At the MACE-MPA-0 (machine-learned potential) level, Al₅Cu₃Pt₂ (P4/mmm) shows an elastic constant C11 of 121.2 GPa, an elastic constant C12 of 146.5 GPa, an elastic constant C13 of 127.5 GPa, an elastic constant C33 of 223.7 GPa and an elastic constant C44 of 77.60 GPa.

At the DFT-PBEsol level, Ta₆HfP₄ (P-6m2) (remark: doubtful: the cell is unstable against strain in DFT) shows an elastic constant C11 of 59.41 GPa, an elastic constant C12 of 480.5 GPa, an elastic constant C13 of 151.0 GPa, an elastic constant C33 of 313.4 GPa and an elastic constant C44 of 101.9 GPa.

According to PET-OMat-S (machine-learned potential), Y3B (R-3m) has an elastic constant C11 of 35.52 GPa, an elastic constant C12 of 37.58 GPa, an elastic constant C13 of 21.22 GPa, an elastic constant C33 of 73.86 GPa and an elastic constant C44 of 12.24 GPa.

According to SevenNet-0 (machine-learned potential), PtGdPO (P4/nmm) (remark: doubtful: it relaxed to a cell whose proportions differ from the given one's by over 8%) has an elastic constant C11 of 145.5 GPa, an elastic constant C12 of 85.17 GPa, an elastic constant C13 of 54.48 GPa, an elastic constant C33 of 80.53 GPa and an elastic constant C44 of -11.85 GPa.

At the CHGNet 0.3.0 (machine-learned potential) level, Sr2ReRhO6 (R-3) shows an elastic constant C11 of 175.6 GPa, an elastic constant C12 of 156.0 GPa, an elastic constant C13 of 119.2 GPa, an elastic constant C33 of 188.7 GPa and an elastic constant C44 of 10.43 GPa.

At the HISS level, VTiSi (P4/nmm) (remark: doubtful: the cell is unstable against strain in DFT) shows an elastic constant C11 of 206.2 GPa, an elastic constant C12 of 227.8 GPa, an elastic constant C13 of 95.24 GPa, an elastic constant C33 of 412.3 GPa and an elastic constant C44 of 117.5 GPa.

At the DFT-r2SCAN level, GaIr (P6₃/mmc) (remark: doubtful: the cell is unstable against strain in DFT) shows an elastic constant C11 of 135.6 GPa, an elastic constant C12 of 214.4 GPa, an elastic constant C13 of 176.5 GPa, an elastic constant C33 of 340.4 GPa and an elastic constant C44 of 141.8 GPa.

According to SevenNet-0 (machine-learned potential), Hf3V2C3N2 (I4/mmm) (on the lattice of Hf3Nb2C3N2) has an elastic constant C11 of 331.1 GPa, an elastic constant C12 of 144.1 GPa, an elastic constant C13 of 152.9 GPa, an elastic constant C33 of 67.93 GPa and an elastic constant C44 of 84.39 GPa.

At the DFT-PBEsol level, CdSrPBr (R3m) shows an elastic constant C11 of 80.37 GPa, an elastic constant C12 of 22.71 GPa, an elastic constant C13 of 7.10 GPa, an elastic constant C33 of 23.59 GPa and an elastic constant C44 of -0.76 GPa.

According to DFT-PBEsol, Bi₂Sn₂Ca (P6₃/mmc) (remark: doubtful: the cell is unstable against strain in DFT) has an elastic constant C11 of 45.29 GPa, an elastic constant C12 of 23.56 GPa, an elastic constant C13 of 22.22 GPa, an elastic constant C33 of 39.06 GPa and an elastic constant C44 of -11.57 GPa.

According to MACE-MPA-0 (machine-learned potential), MoV₂Ti (Fm-3m) has an elastic constant C11 of 260.8 GPa, an elastic constant C12 of 134.8 GPa and an elastic constant C44 of -7.94 GPa.

At the GAM level, TiNa₂N₂ (P-3m1) (in the Cu₂TiN₂ lattice) (remark: doubtful: the result may have an error that comes from the set-up or the analysis) shows an elastic constant C11 of 322.7 GPa, an elastic constant C12 of 135.9 GPa, an elastic constant C13 of 112.2 GPa, an elastic constant C33 of 34.21 GPa and an elastic constant C44 of 37.33 GPa.

At the SevenNet-l3i5 (machine-learned potential) level, MgBaO₂ (P4/nmm) shows an elastic constant C11 of 95.65 GPa, an elastic constant C12 of 157.2 GPa, an elastic constant C13 of 42.95 GPa, an elastic constant C33 of 157.7 GPa and an elastic constant C44 of 37.59 GPa.

According to SevenNet-l3i5 (machine-learned potential), SnNiRu₂Si₂ (P4/mmm) (remark: doubtful: it relaxed to a cell whose proportions differ from the given one's by over 8%) has an elastic constant C11 of 299.5 GPa, an elastic constant C12 of 153.6 GPa, an elastic constant C13 of 132.3 GPa, an elastic constant C33 of 251.1 GPa and an elastic constant C44 of -59.31 GPa.

At the PET-OMat-S (machine-learned potential) level, InCu₃AuNi (P-6m2) shows an elastic constant C11 of 144.7 GPa, an elastic constant C12 of 181.0 GPa, an elastic constant C13 of 60.56 GPa, an elastic constant C33 of 245.7 GPa and an elastic constant C44 of 5.68 GPa.

At the PET-OMat-S (machine-learned potential) level, Pd₂Ni₂GeTa (P4mm) shows an elastic constant C11 of 163.6 GPa, an elastic constant C12 of 194.4 GPa, an elastic constant C13 of 145.9 GPa, an elastic constant C33 of 214.7 GPa and an elastic constant C44 of 41.50 GPa.

At the DFT-r2SCAN level, ScFe2CoC (P4/mmm) (remark: doubtful: the cell is unstable against strain in DFT) shows an elastic constant C11 of 85.68 GPa, an elastic constant C12 of 141.5 GPa, an elastic constant C13 of 64.00 GPa, an elastic constant C33 of 227.4 GPa and an elastic constant C44 of -95.95 GPa.

At the SevenNet-0 (machine-learned potential) level, LuSc₃La₂O₉ (P3m1) shows an elastic constant C11 of 170.1 GPa, an elastic constant C12 of 176.4 GPa, an elastic constant C13 of 100.3 GPa, an elastic constant C33 of 158.3 GPa and an elastic constant C44 of 62.85 GPa.

At the SevenNet-0 (machine-learned potential) level, GaCu₂Fe (Fm-3m) (P = 6 GPa) shows an elastic constant C11 of 136.3 GPa, an elastic constant C12 of 155.6 GPa and an elastic constant C44 of 68.44 GPa.

At the MACE-MPA-0 (machine-learned potential) level, ZrNb₂GeO₈ (I-42m) shows an elastic constant C11 of 358.4 GPa, an elastic constant C12 of 176.0 GPa, an elastic constant C13 of 120.4 GPa, an elastic constant C33 of 289.4 GPa and an elastic constant C44 of -1.82 GPa.

At the SevenNet-l3i5 (machine-learned potential) level, Co₇Mn₆ (R-3m) shows an elastic constant C11 of 207.1 GPa, an elastic constant C12 of 192.0 GPa, an elastic constant C13 of 24.71 GPa, an elastic constant C33 of 348.1 GPa and an elastic constant C44 of 25.91 GPa.

At the SevenNet-l3i5 (machine-learned potential) level, Bi₂CN₂O₂ (P-3m1) shows an elastic constant C11 of 113.2 GPa, an elastic constant C12 of 58.89 GPa, an elastic constant C13 of 81.46 GPa, an elastic constant C33 of 165.3 GPa and an elastic constant C44 of -11.68 GPa.

According to MACE-MPA-0 (machine-learned potential), PdFe (Pm-3m) (remark: not the ground state) has an elastic constant C11 of 97.25 GPa, an elastic constant C12 of 172.5 GPa and an elastic constant C44 of 92.27 GPa.

According to MACE-MPA-0 (machine-learned potential), NbCo2Ge (Fm-3m) has an elastic constant C11 of 216.4 GPa, an elastic constant C12 of 238.5 GPa and an elastic constant C44 of 69.58 GPa.

At the PET-MAD-S 1.6 (machine-learned potential) level, AlCs₃F₆ (I4/m) shows an elastic constant C11 of 54.76 GPa, an elastic constant C12 of 37.78 GPa, an elastic constant C13 of 22.57 GPa, an elastic constant C33 of 69.78 GPa and an elastic constant C44 of -2.80 GPa.

According to DFT-r2SCAN, CaB₂O₃F₂ (P31m) (in the SrB₂O₃F₂ lattice) has an elastic constant C11 of 204.7 GPa, an elastic constant C12 of 57.39 GPa, an elastic constant C13 of -7.18 GPa, an elastic constant C33 of 106.3 GPa and an elastic constant C44 of -15.73 GPa.

At the PET-OMat-S (machine-learned potential) level, CrNb₄ (I4/m) shows an elastic constant C11 of 208.5 GPa, an elastic constant C12 of 184.9 GPa, an elastic constant C13 of 145.1 GPa, an elastic constant C33 of 262.0 GPa and an elastic constant C44 of -6.53 GPa.

At the MACE-MPA-0 (machine-learned potential) level, GaRh₃ (Fm-3m) (remark: doubtful: the cell is unstable against strain in DFT) shows an elastic constant C11 of 169.3 GPa, an elastic constant C12 of 251.6 GPa and an elastic constant C44 of 64.81 GPa.

According to PET-OMat-S (machine-learned potential), PtCo₂Nb (Fm-3m) has an elastic constant C11 of 179.1 GPa, an elastic constant C12 of 243.0 GPa and an elastic constant C44 of 92.96 GPa.

According to MACE-MPA-0 (machine-learned potential), Mn2GeAl (P4/mmm) has an elastic constant C11 of 75.49 GPa, an elastic constant C12 of 93.29 GPa, an elastic constant C13 of 95.38 GPa, an elastic constant C33 of 200.2 GPa and an elastic constant C44 of 60.37 GPa.

At the DFT-PBEsol level, Cd6Si2NF (Fm-3m) (remark: doubtful: the cell is unstable against strain in DFT) shows an elastic constant C11 of 102.5 GPa, an elastic constant C12 of 54.87 GPa and an elastic constant C44 of -19.99 GPa.

According to PET-OMat-S (machine-learned potential), CoPtPd2Si5 (P3m1) has an elastic constant C11 of 146.8 GPa, an elastic constant C12 of 137.6 GPa, an elastic constant C13 of 107.0 GPa, an elastic constant C33 of 186.4 GPa and an elastic constant C44 of -29.79 GPa.